Crystal  Space group  Functional  Magnetization [T]
U3Ni3Sb4  I-43d  r2SCAN meta-GGA  0.33